[r²SCAN] Ni substituting for Mo at the coincidence interface of tetragonal MoSi2(110) with Ti-terminated TiN(111), substituting on the most open Mo site, one solute atom per 0.71 nm², matched at 4:9 surface cells, rotated by 0.1°, TiN strained by 0.9% and 0.6% (remark: not checked against measurements; an idealized interface, with no sites tried inside the TiN): segregation energy relative to a substitutional site in bulk MoSi2 (negative = favorable segregation) = -2.30 eV
[HISS] a Si dangling bond (backed by three Si) near the interface of HfSiO4 on Si(001), 0.5 Å into the Si from interface 2, the lower (001) face of Si against HfSiO4, total charge 0, reaction: Si-H + HF → Si-F + H2 (remark: one path at one site in one model; not checked against measurements): forward activation energy = 1.64 eV, activation energy of the reverse reaction = 2.09 eV, reaction energy, ΔE = -0.44 eV
[DD-RSH-CAM] monoclinic ZrO2, Mo-on-Zr substitution (remark: less sure for a partly filled d or f shell): E(2+/1+) - E_VBM = 2.58 eV, E_CBM - E(2+/1+) = 3.74 eV, E(1+/0) - E_VBM = 3.10 eV, E_CBM - E(1+/0) = 3.23 eV
[r²SCAN] Cd-doped GaSb (F-43m, 5.5×10²⁰ cm⁻³, 3.12% of Ga sites substituted), periodically repeated neutral impurity, at the pure host's r2SCAN+rVV10 lattice constants, SOC not included (remark: not checked against measurements): Fermi level penetration into the valence band (rigid bands of the pure host, same hole density) = 0.254 eV, Fermi-level density of states N(E_F) for the same number of holes in rigid host bands = 3.4e+21 per eV per cm³
[ωB97M-V/SMD//B3LYP-D4] the second transition state in the aqueous cleavage of the Ge-Se bond of GeH2(OH)-SeGeH3 (a cluster model of GeSe) by HF, 3 further explicit waters, etchant at 1 mol/L, associative path; at this point: Ge-Se breaks: bond order (Wiberg) of the Ge–Se linkage to the departing fragment = 0.07, IAO partial charge of the central Ge = 1.24 e, q_IAO(leaving Se) = -0.84 e
[r²SCAN] Ag [Fm-3m], substitutional Ru (remark: not checked against measurements): solution energy of Ru relative to bulk Ru = 1.90 eV
[r²SCAN+rVV10] amorphous SiO2 with 4.1 OH/nm², band of the Si-O stretch of O bonded to Mo and Si (the lower in wavenumber of 2 such; one mode per cell) at the reacting site before the step O-H* + (O)2MoCl3* → (O)3MoCl2* + HCl (earlier: MoCl5 binds at O-H and loses Cl as HCl, then the grafted group loses Cl as HCl to another O-H), 1.5 nm² surface cell (remark: one small patch, and a learned potential made the glass; noisy force constants; less sure, as it couples to atoms that were held): contribution of the assigned motion to the band = 75 %
[r²SCAN] GaN [F-43m], under [110] uniaxial tensile stress: dilatation at 15% applied strain in tension = 5.2 %, dilatation at 17.5% applied strain in tension = 5.6 %, dilatation at 20% applied strain in tension = 5.7 %, dilatation at 22.5% applied strain in tension = 5.7 %, dilatation at 25% applied strain in tension = 5.6 %, dilatation at 27.5% applied strain in tension = 5.1 %
[PBEsol on HSE06 geometries] zinc-blende InP [F-43m], Au-on-In substitution, charge +1, spin 3/2, about Td symmetry, nucleus: In with 4 P at 2.56 Å, 7.24 Å from the atom with the most spin, mean of 12 alike (remark: the ground state is unsure; a mean over unlike nuclei or directions; not a gapped ground state in this method): N↑ − N↓ in the atom's Voronoi cell = 0.003 electrons
[optB88-vdW//rev-vdW-DF2] reaction MoCl5(g) + 13 SiHCl3(g) → MoSi2(s) + 11 SiCl4(g) + 13/2 H2(g) (remark: this method missed its lab check, putting depositions too far uphill): electronic reaction energy ΔE_r = -3.74 eV, Δ_rG at 200 °C, p_i = 1 bar for every gas = -4.63 eV, Δ_rG at 300 °C, p_i = 1 bar for every gas = -4.76 eV, Δ_rG at 400 °C, p_i = 1 bar for every gas = -4.90 eV
[r²SCAN] amorphous In-Zn oxide (In:Zn = 2:1), O atom (bonded to 3 In and 1 Zn; 3.25 Å from the defect) at an O vacancy holding two H (charge 0; as two H on metals; the missing O was bonded to 4 In; nearest metals In at 2.1 Å, In at 2.3 Å, In at 2.4 Å, In at 2.8 Å and Zn at 3.7 Å) (remark: not checked against measurements; a learned potential made the glass; with the core hole its sign may differ): initial-state ΔBE(O 1s) vs. the O mean in the defect-free film = 0.11 eV, O 1s binding energy shift without final-state effects, relative to the same atom in the absence of the defect = 0.02 eV
[r²SCAN on HSE06 geometries] wurtzite AlN [P63mc], O on N's site next to Ti on Al's site, charge -1, spin 3/2, about C1 symmetry, nucleus: Ti with 3 N at 2.06 to 2.21 Å and 1 O at 2.16 Å, part of the defect and with the most spin (remark: not checked against measurements): nuclear quadrupole coupling constant C_Q of ⁴⁷Ti = -26.3 MHz